rev-vdW-DF2 run on reaction Ti(NH3)CpCl3* → TiCpCl3* + NH3* on N/Ti-terminated TiN(100) finished: length of the breaking Ti-N bond in the transition state = 2.67 Å, imaginary frequency of the transition state (magnitude, rigid slab) = 132 1/cm, net adsorbate charge at the transition state from Bader analysis = -0.83 e, ZPE correction to the forward barrier = -0.03 eV
rev-vdW-DF2 run on reaction Ti(CH3NCH2)(N(CH3)2)* → Ti(N(CH3)2)* + CH3NCH2* on Si-terminated C54-TiSi2(111) finished: length of the breaking Ti-N bond in the transition state = 2.74 Å, imaginary frequency of the transition state (magnitude, rigid slab) = 46 1/cm, net adsorbate charge at the transition state from Bader analysis = -0.90 e, ZPE correction to the forward barrier = 0.02 eV